[harmonic transition-state theory on rev-vdW-DF2] reaction Si2Cl6* → SiCl2SiCl3* + Cl* on Ni-terminated δ-Ni2Si(100) (axes b < a < c) precovered with 3.8 CO per nm², simulation cell of 1.05 nm² in the surface plane (remark: this method missed its lab check on clean surfaces' barriers; the layer rearranges into a higher form than its reference, and a lower one may exist; any barrier to entering the layer is left out; DFT didn't follow the whole path; may be too fast, as any rise to the separated fragments isn't counted): log10 of the unblocked reaction probability per gas-surface encounter at 300 °C (no blocking by the layer) = -3.9